Ca2SnO4 in Pbam
functional: ensemble Monte Carlo (on r2SCAN's valleys corrected by HSE06)
transient electron drift velocity averaged over the initial 50 nm at 300 kV/cm: 1.56 10⁷ cm/s
electron vd (300 kV/cm): 1.61 10⁷ cm/s